DFT results

Q: What does PBEsol give for Ga2AlBAs4 [P3m1] (ε_[1-100] = -1.5%, uniaxial)?
A: The strain energy is 1.612 meV/atom and the applied uniaxial stress (σ > 0 for tension) is -1.764 GPa.

Q: What does rigid-ion Morse (force field) give for zircon (ZrSiO4) (+0.75% (001) biaxial strain)?
A: The strain energy is 2.090 meV/atom and the average in-plane stress (σxx + σyy)/2 (tensile > 0) is 4.031 GPa.

Q: What does PBE give for ordered Ba0.5Sr0.5HfO3 [P4/mmm] (biaxially strained by +2% in the (001) plane, cell otherwise fixed)?
A: The strain energy is 13.08 meV/atom and the average in-plane stress (σxx + σyy)/2 (tensile > 0) is 7.183 GPa.

Task: estimate the GFN1-xTB (tight binding) result for Ga2AlBP4 [Pm] (-4.5% (001) biaxial strain).
Answer: strain energy 43.43 meV/atom and average in-plane stress (σxx + σyy)/2 (tensile > 0) -8.259 GPa

Q: What does PET-OMat-S (machine-learned potential) give for CaTiCd4Sb4 [P2/m] (ε_[010] = -1.2%, uniaxial)?
A: The strain energy is 0.310 meV/atom and the applied uniaxial stress (σ > 0 for tension) is -0.261 GPa.

Task: estimate the PET-MAD-S 1.6 (machine-learned potential) result for ordered Mg0.5Hg0.5S [R3m] (-3% (0001) biaxial strain).
Answer: strain energy 13.54 meV/atom and average in-plane stress (σxx + σyy)/2 (tensile > 0) -2.967 GPa

Task: estimate the PET-OMAD-S (machine-learned potential) result for rocksalt TiN (biaxially strained by -4.5% in the (001) plane, cell otherwise fixed).
Answer: strain energy 95.18 meV/atom and average in-plane stress (σxx + σyy)/2 (tensile > 0) -41.92 GPa

Q: What does PET-MAD-S 1.6 (machine-learned potential) give for Al2NP [R3m] (+0.75% biaxial strain in the (0001) plane)?
A: The strain energy is 1.204 meV/atom and the average in-plane stress (σxx + σyy)/2 (tensile > 0) is 1.704 GPa.

Task: estimate the MACE-MPA-0 (machine-learned potential) result for Hf5NbN6 [C2/m] (ε_[100] = +2%, uniaxial).
Answer: strain energy 4.267 meV/atom and applied uniaxial stress (σ > 0 for tension) 5.764 GPa

Q: What does PBE give for BaSrTiPbO6 [Pmm2] (+1.6% (001) biaxial strain)?
A: The strain energy is 4.972 meV/atom and the average in-plane stress (σxx + σyy)/2 (tensile > 0) is 3.365 GPa.

Q: What does PBEsol give for chalcopyrite LiInTe2 (+4.5% (001) biaxial strain)?
A: The strain energy is 9.328 meV/atom and the average in-plane stress (σxx + σyy)/2 (tensile > 0) is 0.922 GPa.

Q: What does PET-OMat-S (machine-learned potential) give for ordered In0.25Ga0.75N [P3m1] (ε_[0001] = -2%, uniaxial)?
A: The strain energy is 4.516 meV/atom and the applied uniaxial stress (σ > 0 for tension) is -5.628 GPa.

Task: estimate the PBE+D3(BJ) result for CuP2SbSe6 [P-31c] (-0.8% (11-20) biaxial strain).
Answer: strain energy 0.498 meV/atom and average in-plane stress (σxx + σyy)/2 (tensile > 0) -0.420 GPa

Q: What does PET-OMAD-S (machine-learned potential) give for ordered Hf0.25Ti0.75O2 [Cmmm] (uniaxial [100] strain of +2%, laterally clamped)?
A: The strain energy is 5.651 meV/atom and the applied uniaxial stress (σ > 0 for tension) is 8.120 GPa.

Q: What does PBEsol give for MnP-type NiSi [Pnma] (+0.8% biaxial strain in the (001) plane)?
A: The strain energy is 1.352 meV/atom and the average in-plane stress (σxx + σyy)/2 (tensile > 0) is 2.376 GPa.

Q: What does PET-OMat-S+D3(BJ) (machine-learned potential) give for kesterite Cu2ZnSnSe4 [I-4] (-1% (001) biaxial strain)?
A: The strain energy is 0.901 meV/atom and the average in-plane stress (σxx + σyy)/2 (tensile > 0) is -0.637 GPa.

Q: What does PBE give for HfZr3O8 [I-42m] (+0.75% biaxial strain in the (001) plane)?
A: The strain energy is 2.006 meV/atom and the average in-plane stress (σxx + σyy)/2 (tensile > 0) is 3.934 GPa.

Q: What does PET-MAD-S 1.6 (machine-learned potential) give for MoRu [P-6m2] (-0.8% biaxial strain in the (0001) plane)?
A: The strain energy is 1.655 meV/atom and the average in-plane stress (σxx + σyy)/2 (tensile > 0) is -2.313 GPa.

Q: What does PBEsol give for CuAlAs2P2 [C2] (-1.5% (001) biaxial strain)?
A: The strain energy is 4.625 meV/atom and the average in-plane stress (σxx + σyy)/2 (tensile > 0) is -2.697 GPa.

Q: What does GFN1-xTB (tight binding) give for In4NPAs2 [Pm] (ε_[010] = +1.2%, uniaxial)?
A: The strain energy is 0.668 meV/atom and the applied uniaxial stress (σ > 0 for tension) is 0.728 GPa.

Task: estimate the GFN1-xTB (tight binding) result for Ga3P2As [P3m1] (+3.6% shear strain between [1-100] and [0001]).
Answer: strain energy 2.933 meV/atom and shear stress σs 1.161 GPa

Q: What does PBEsol give for high quartz (SiO2) (-1.2% (10-10) biaxial strain)?
A: The strain energy is 2.671 meV/atom and the average in-plane stress (σxx + σyy)/2 (tensile > 0) is -2.399 GPa.

Q: What does LDA give for Pb2GeSe3 [P-3m1] ([0001]–[1-100] shear strain: +1.2%)?
A: The strain energy is 0.656 meV/atom and the shear stress σs is 0.700 GPa.

Task: estimate the PBE result for TlTaO4 [Cmc21] (+1.6% (001) biaxial strain).
Answer: strain energy 5.416 meV/atom and average in-plane stress (σxx + σyy)/2 (tensile > 0) 3.949 GPa